DFT results

We ran ωB97M-V//ωB97X-D3(BJ) on the formation of the Ga(NH2)⁺/NH2⁻ ion pair in electron collisions with free Ga(NH2)2 molecules (remark: not checked against measurements) and found that its thermochemical threshold at 0 K is 9.39 eV.
We ran ωB97M-V//ωB97X-D3(BJ) on the gas-phase ion-pair formation e⁻ + Ti(MeCp)I3 → Ti(MeCp)I2⁺ + I⁻ + e⁻ (remark: not checked against measurements) and found that its thermochemical threshold at 0 K is 6.63 eV.